Computed values

Task: estimate the SCAN result for hexagonal VB₂.
Answer: DOS within ~0.4 eV of EF 0.367 states/eV per atom

Task: estimate the rev-vdW-DF2 result for Mo3VTe2Se6 in Pm.
Answer: DOS within ~0.4 eV of EF 0.438 states/eV per atom

Q: What does DFT (LDA) give for Sb substituting for In (11-fold site) in trigonal Pd₂In₃ in P3̄m1 (1 in every 18 substituted) (remark: doubtful)?
A: The DOS within ~0.4 eV of EF is 0.318 states/eV per atom.

Task: estimate the optB88-vdW result for Mg substituting for Ga (site 1 of 3) in monoclinic Ga₃Al₅N₇As in Cm (1 in every 6 substituted).
Answer: DOS within ~0.4 eV of EF 0.026 states/eV per atom

Task: estimate the vdW-DF3-opt1 result for neutral antisite Mg on the Au sublattice in rhombohedral Mg₄Au₂Sn in R3̄m (28-atom simulation cell).
Answer: DOS within ~0.4 eV of EF 0.329 states/eV per atom

Q: What does DFT (LDA) give for a neutral Ga vacancy in Y2ScGa2 in P4/mbm (30-atom cell)?
A: The DOS within ~0.4 eV of EF is 1.068 states/eV per atom.

Task: estimate the DFT-r2SCAN result for tetragonal MgZr₂Mo in P4/mmm.
Answer: DOS within ~0.4 eV of EF 0.891 states/eV per atom

Q: What does DFT-PBEsol give for B substituting for N in Ti3InN in Cmmm (1 in 6)?
A: The DOS within ~0.4 eV of EF is 0.671 states/eV per atom.

Q: What does r²SCAN+rVV10 give for Ru substituting for Ir (site 2 of 3) in tetragonal CrIr₅ in P4/mmm (1 in every 45 substituted)?
A: The DOS within ~0.4 eV of EF is 0.883 states/eV per atom.

Task: estimate the DFT-r2SCAN result for a neutral vanadium vacancy in cubic V₄PS₈ in F4̄3m (26-atom simulation cell).
Answer: DOS within ~0.4 eV of EF 0.345 states/eV per atom, spin polarization P close to the Fermi level -37.69 %, net spin magnetisation per cell 6.155 μB and maximum site-projected spin moment 1.189 μB

Q: What does DFT-HSE06 give for a neutral La vacancy (10-fold site) in La2Cu2P3 in P-1 (28-atom cell)?
A: The DOS within ~0.4 eV of EF is 0.340 states/eV per atom.

Task: estimate the GFN1-xTB (tight binding) result for N substituting for C in Ge2C in I-4m2 (10% N) (remark: doubtful: the average over energy may be far from the value at the Fermi level itself, and can even change the other way).
Answer: DOS within ~0.4 eV of EF 0.114 states/eV per atom

Task: estimate the BEEF-vdW result for La substituting for Y (next to 7 Pd) in orthorhombic Y₄Pd₃Cu in Pmm2 (1 in every 16 substituted).
Answer: DOS within ~0.4 eV of EF 0.710 states/eV per atom

Task: estimate the rev-vdW-DF2 result for hexagonal Mg₃Ru₃Ga₂B in P6̄2m.
Answer: DOS within ~0.4 eV of EF 0.535 states/eV per atom

Task: estimate the vdW-DF result for Au substituting for Ge in hexagonal Y₅Ge₃ in P6₃/mcm (1 in every 12 substituted).
Answer: DOS within ~0.4 eV of EF 0.695 states/eV per atom

Task: estimate the PBEsol+D3(BJ) result for neutral antisite C on the Si sublattice (site 1 of 3) in tetragonal Si₆C₅Ge in P4̄m2 (48-atom simulation cell) (remark: doubtful: the cells may differ in a second way, such as a distortion that only some of them made, so their differences needn't come from the stated change).
Answer: DOS within ~0.4 eV of EF 0.100 states/eV per atom

Task: estimate the DFT-HSE06 result for La2YGa6 in R-3m.
Answer: DOS within ~0.4 eV of EF 0.384 states/eV per atom, shear modulus (VRH average) 58.49 GPa, Hill-averaged Young's modulus 138.8 GPa, highest Γ-point phonon frequency of the simulation cell 259.0 cm-1, ν_VRH 0.187 and vL (polycrystal) 4.912 km/s

Q: What does optPBE-vdW give for Sn substituting for Cr in AlB2-type CrB₂ in P6/mmm (1 in every 8 substituted)?
A: The DOS within ~0.4 eV of EF is 0.555 states/eV per atom, the spin polarization P close to the Fermi level is 40.26 %, the net spin magnetisation per cell is 11.93 μB and the maximum site-projected spin moment is 1.951 μB.

Q: What does DFT-PBEsol give for hexagonal Mo₃Ru₂Ni in P6̄m2?
A: The DOS within ~0.4 eV of EF is 0.887 states/eV per atom.

Q: What does DFT-PBEsol give for Hf2PdAg3 in P4mm?
A: The DOS within ~0.4 eV of EF is 0.415 states/eV per atom.

Task: estimate the HISS result for La2CuSi in R3m.
Answer: DOS within ~0.4 eV of EF 0.542 states/eV per atom

Task: estimate the DFT-HSE06 result for a neutral S vacancy in cubic PdPS in P2₁3 (24-atom simulation cell).
Answer: DOS within ~0.4 eV of EF 0.358 states/eV per atom

Task: estimate the DFT-PBEsol result for tetragonal Sr₃Ir₄Sn₄ in I4̄2m.
Answer: DOS within ~0.4 eV of EF 0.481 states/eV per atom

Q: What does DFT-r2SCAN give for a neutral Al-on-Sn antisite in Pt5AlSn in P4/mmm (28-atom cell)?
A: The DOS within ~0.4 eV of EF is 0.476 states/eV per atom.

Task: estimate the DFT-PBEsol result for a neutral Ni vacancy in tetragonal BaNi₂Ga₂ in I4/mmm (25-atom simulation cell).
Answer: DOS within ~0.4 eV of EF 0.665 states/eV per atom

Task: estimate the GAM result for D022 VPt₃ in I4/mmm.
Answer: DOS within ~0.4 eV of EF 0.995 states/eV per atom, spin polarization P close to the Fermi level 34.20 % and maximum site-projected spin moment 0.992 μB
Measurements on VPt3 (phase not stated) find an ordered moment of 1 μB (for V, 1.7 K, atomically ordered).

Task: estimate the SG4 result for Au substituting for Pd in orthorhombic PtPdSi in Pnma (1 in every 8 substituted).
Answer: DOS within ~0.4 eV of EF 0.172 states/eV per atom

Q: What does optPBE-vdW give for monoclinic Ag₄MnCoAl₂S₈ in C2?
A: The DOS within ~0.4 eV of EF is 0.464 states/eV per atom, the spin polarization P close to the Fermi level is 41.82 % and the maximum site-projected spin moment is 3.728 μB.

Task: estimate the vdW-DF-C09 result for a neutral H vacancy in cubic Pd₃TlH in Pm3̄m (40-atom simulation cell).
Answer: DOS within ~0.4 eV of EF 0.292 states/eV per atom

Q: What does r²SCAN+rVV10 give for Co substituting for Fe (8-fold site) in monoclinic Fe₃Ni in P2/m (dopant: Co, 4.17%)?
A: The DOS within ~0.4 eV of EF is 0.660 states/eV per atom, the spin polarization P close to the Fermi level is -58.70 %, the net spin magnetisation per cell is 72.19 μB and the maximum site-projected spin moment is 2.915 μB.

Q: What does DFT-r2SCAN give for HfZr4Co5 in P4/mmm?
A: The DOS within ~0.4 eV of EF is 0.566 states/eV per atom and the spin polarization P close to the Fermi level is 59.04 %.

Q: What does r²SCAN+rVV10 give for a neutral Ni vacancy (site 2 of 5) in orthorhombic ordered Ni₂Ge₀.₇₅Si₀.₂₅ in Imm2 (36-atom simulation cell)?
A: The DOS within ~0.4 eV of EF is 0.526 states/eV per atom.